Simulation summary

NiPt<sub>5</sub>Ge<sub>3</sub> in Amm2, at 9 GPa | DFT (r2SCAN) | distance from Ge to its farthest first-shell neighbor 2.894 Å | volume strain ε<sub>V</sub> -4.194 %
Tl<sub>2</sub>GeSe<sub>3</sub> in P-1, +1.5% biaxial strain in the (001) plane | DFT (r2SCAN) | distance from Ge to its farthest first-shell neighbor 2.419 Å | strain along the (001) plane normal -0.994 %
MgGeO3 in P21/m, -1.5% uniaxial strain along [010] | HSE06+D3 | distance from Ge to its farthest first-shell neighbor 1.767 Å | strain averaged over the two transverse directions 0.229 %
ordered Sn<sub>0.5</sub>Ge<sub>0.5</sub> in C2/m, -3.6% biaxial strain in the (010) plane | DFT (r2SCAN) | distance from Ge to its farthest first-shell neighbor 2.540 Å
ordered ZrIrSi<sub>0.75</sub>Ge<sub>0.25</sub> in Pm, -4.5% uniaxial strain along [100] | DFT (r2SCAN) | distance from Ge to its farthest first-shell neighbor 2.828 Å | strain averaged over the two transverse directions 1.332 %
LaY<sub>3</sub>Ge<sub>2</sub>Mo<sub>2</sub>O<sub>16</sub> in C2, +3% biaxial strain in the (010) plane | DFT (r2SCAN) | distance from Ge to its farthest first-shell neighbor 1.805 Å | strain along the (010) plane normal -2.342 %
Cu<sub>2</sub>Ag<sub>2</sub>EuBaGe<sub>4</sub> in C222, +2% uniaxial strain along [001] | DFT-PBEsol | distance from Ge to its farthest first-shell neighbor 2.586 Å | strain averaged over the two transverse directions -0.619 %
ordered GeSe<sub>0.5</sub>Te<sub>0.5</sub> in Pmn2<sub>1</sub> | r²SCAN+rVV10 | distance from Ge to its farthest first-shell neighbor 2.747 Å
VTaGe in Imma, -1.6% uniaxial strain along [100] | DFT (r2SCAN) | distance from Ge to its farthest first-shell neighbor 2.951 Å | strain averaged over the two transverse directions 0.454 %
SnGe<sub>5</sub> in Cm, at 1.5 GPa | DFT (r2SCAN) | distance from Ge to its farthest first-shell neighbor 2.611 Å
NiSrGe<sub>2</sub> in Cmcm, -1.2% biaxial strain in the (010) plane | DFT (r2SCAN) | distance from Ge to its farthest first-shell neighbor 2.546 Å | strain along the (010) plane normal 1.056 %
ordered Cu<sub>2</sub>Si<sub>0.5</sub>Ge<sub>0.5</sub>Te<sub>3</sub> in Cm, -2.4% biaxial strain in the (100) plane | DFT (r2SCAN) | distance from Ge to its farthest first-shell neighbor 2.745 Å | strain along the (100) plane normal 1.626 %
MgSr<sub>3</sub>Ba<sub>4</sub>Ge<sub>4</sub> in Pm, +2.25% biaxial strain in the (001) plane | hybrid DFT (HSE06) | distance from Ge to its farthest first-shell neighbor 3.859 Å | strain along the (001) plane normal -2.289 %
ordered Sn<sub>0.5</sub>Ge<sub>0.5</sub>O<sub>2</sub> in Cmmm | DFT (r2SCAN) | distance from Ge to its farthest first-shell neighbor 1.941 Å
ordered GeTe<sub>0.5</sub>S<sub>1.5</sub> in C2, -0.5% uniaxial strain along [010] | hybrid DFT (HSE06) | distance from Ge to its farthest first-shell neighbor 2.239 Å
PdGeSe<sub>4</sub> in P2/m, +2% biaxial strain in the (100) plane | r²SCAN+D3(BJ) | distance from Ge to its farthest first-shell neighbor 2.578 Å | strain along the (100) plane normal -2.506 %